At the PET-MAD-S 1.6 (machine-learned potential) level, a Sr₂NF(112̄0) slab (R3̄m) (3.8 Å thick film) shows an E_surf of 0.80 J/m2.